Within LAK on r2SCAN geometries, an In atom (with a share of the trapped electrons; neighbours O at 2.10, 2.23, 2.25, 2.36 and 2.44 Å; nearest metal In at 2.79 Å; 5.1 Å from the defect) at interstitial H (charge -1; as a hydroxyl; nearest metals Zn at 2.4 Å, Ga at 2.5 Å, Ga at 2.5 Å, In at 2.7 Å and Zn at 3.2 Å) in a-InGaZnO4 (remark: such values missed their lab check, which had only other elements; a learned potential made the glass; metals trap two of the electrons, and in HSE06 such forms are almost never as stable as charge +1; includes a lasting rearrangement of the glass) is found to have a nuclear quadrupole interaction constant C_Q(¹¹⁵In) of -299 MHz and an EFG asymmetry parameter η of 0.76.

Within LAK on r2SCAN geometries, an In atom (bonded to 5 O; to 6 O without the defect; 3.77 Å from the defect) at an O vacancy holding one H (charge -1; as H on metal; the missing O was bonded to 1 In and 2 Ga; nearest metals In at 1.5 Å, Ga at 1.7 Å, Ga at 2.7 Å, Ga at 3.5 Å and In at 3.7 Å) in a-InGaO (In:Ga = 1:1) (remark: such values missed their lab check, which had only other elements; a learned potential made the glass; metals trap two of the electrons, and in HSE06 such forms are almost never as stable as charge +1; the sign means little, as η is near 1) is found to have a nuclear quadrupole interaction constant C_Q(¹¹⁵In) of -230 MHz.

Within r2SCAN, an In atom (bonded to 5 O; 3.66 Å from the defect) at an O vacancy holding one H (charge +1; as H on metal; the missing O was bonded to 1 In, 2 Ga and 1 Zn; nearest metals Ga at 1.8 Å, In at 2.0 Å, Ga at 2.5 Å, Zn at 2.6 Å and Ga at 3.7 Å) in amorphous In-Ga-Zn oxide (In:Ga:Zn = 1:2:1) (remark: such values missed their lab check, which had only other elements; a learned potential made the glass) is found to have a nuclear quadrupole interaction constant C_Q(¹¹⁵In) of -308 MHz and an EFG asymmetry parameter η of 0.28.

An In atom (bonded to 6 O at 2.09 to 2.41 Å) in a-In2O3 (quenched structure 4, no defects) was studied in r2SCAN (remark: such values missed their lab check, which had only other elements; a learned potential made the glass), where its nuclear quadrupole interaction constant C_Q(¹¹⁵In) equals -319 MHz and its EFG asymmetry parameter η equals 0.48.

Within LAK on r2SCAN geometries, an In atom (bonded to 5 O at 2.05 to 2.15 Å) in amorphous indium gallium zinc oxide with an atomic ratio of In:Ga:Zn = 2:2:1 (quenched structure 8, no defects) (remark: such values missed their lab check, which had only other elements; a learned potential made the glass; the sign means little, as η is near 1) is found to have a nuclear quadrupole interaction constant C_Q(¹¹⁵In) of 214 MHz.

An In atom (bonded to 5 O; 3.74 Å from the defect) at interstitial H (charge -1; as H on metal; nearest metals Zn at 1.6 Å, In at 1.8 Å, In at 3.0 Å, Ga at 3.2 Å and In at 3.2 Å) in amorphous indium gallium zinc oxide with an atomic ratio of In:Ga:Zn = 4:1:1 was studied in HSE06 on r2SCAN geometries (remark: such values missed their lab check, which had only other elements; a learned potential made the glass; usually not the lowest form at this charge), where its nuclear quadrupole interaction constant C_Q(¹¹⁵In) equals 336 MHz.

An In atom (bonded to 4 O and 1 H; to 5 O without the defect; 1.94 Å from the defect) at an O vacancy holding one H (charge +1; as H on metal; the missing O was bonded to 3 In and 1 Zn; nearest metals Zn at 1.9 Å, In at 2.1 Å, In at 2.5 Å, In at 2.6 Å and Zn at 3.5 Å) in amorphous In-Ga-Zn oxide (In:Ga:Zn = 2:1:1) was studied in HSE06 on r2SCAN geometries (remark: such values missed their lab check, which had only other elements; a learned potential made the glass), where its nuclear quadrupole interaction constant C_Q(¹¹⁵In) equals 228 MHz.

Within LAK on r2SCAN geometries, an In atom (with a share of the trapped electrons; neighbours O at 2.07, 2.19, 2.24 and 2.34 Å; nearest metal In at 2.98 Å; 3.42 Å from the defect) at an O vacancy holding one H (charge -1; as H on metal; the missing O was bonded to 2 In and 1 Zn; nearest metals Zn at 1.8 Å, In at 2.1 Å, In at 2.3 Å, In at 3.3 Å and In at 3.4 Å) in amorphous indium gallium zinc oxide with an atomic ratio of In:Ga:Zn = 2:1:3 (remark: such values missed their lab check, which had only other elements; a learned potential made the glass; metals trap two of the electrons, and in HSE06 such forms are almost never as stable as charge +1; includes a lasting rearrangement of the glass; the sign means little, as η is near 1) is found to have a nuclear quadrupole interaction constant C_Q(¹¹⁵In) of -223 MHz and an EFG asymmetry parameter η of 0.91.

An In atom (bonded to 6 O; 4.00 Å from the defect) at an O vacancy holding two H (charge +2; as one H on metal and a hydroxyl; the missing O was bonded to 3 In and 1 Zn; nearest metals Zn at 1.9 Å, In at 2.0 Å, In at 2.3 Å, In at 2.9 Å and Zn at 3.7 Å) in amorphous indium gallium zinc oxide with an atomic ratio of In:Ga:Zn = 1:1:2 was studied in LAK on r2SCAN geometries (remark: such values missed their lab check, which had only other elements; a learned potential made the glass), where its nuclear quadrupole interaction constant C_Q(¹¹⁵In) equals 190 MHz.

An In atom (bonded to 6 O; to 5 O without the defect; 3.97 Å from the defect) at interstitial H (charge -1; as a hydroxyl; nearest metals Ga at 2.5 Å, In at 2.8 Å, Zn at 2.8 Å, Zn at 3.2 Å and Ga at 3.3 Å) in amorphous indium gallium zinc oxide with an atomic ratio of In:Ga:Zn = 3:1:2 was studied in HSE06 on r2SCAN geometries (remark: such values missed their lab check, which had only other elements; a learned potential made the glass; it may ionize in a larger cell; metals trap two of the electrons, and in HSE06 such forms are almost never as stable as charge +1; the sign means little, as η is near 1), where its nuclear quadrupole interaction constant C_Q(¹¹⁵In) equals 302 MHz.

Within LAK on r2SCAN geometries, an In atom (bonded to 5 O; 3.62 Å from the defect) at an O vacancy holding one H (charge +1; as H on metal; the missing O was bonded to 2 In, 1 Ga and 1 Zn; nearest metals In at 1.8 Å, Zn at 2.2 Å, Ga at 2.2 Å, In at 2.5 Å and Zn at 3.4 Å) in amorphous indium gallium zinc oxide with an atomic ratio of In:Ga:Zn = 1:3:6 (remark: such values missed their lab check, which had only other elements; a learned potential made the glass; includes a lasting rearrangement of the glass) is found to have a nuclear quadrupole interaction constant C_Q(¹¹⁵In) of 261 MHz.

Within r2SCAN, an In atom (bonded to 5 O; to 6 O without the defect; 2.24 Å from the defect) at an O vacancy (charge 0; the missing O was bonded to 3 In and 1 Zn; nearest metals Zn at 1.6 Å, In at 2.0 Å, In at 2.2 Å, In at 2.4 Å and In at 3.6 Å) in amorphous indium gallium zinc oxide with an atomic ratio of In:Ga:Zn = 5:1:3 (remark: such values missed their lab check, which had only other elements; a learned potential made the glass; it may ionize in a larger cell) is found to have a nuclear quadrupole interaction constant C_Q(¹¹⁵In) of -213 MHz and an EFG asymmetry parameter η of 0.30.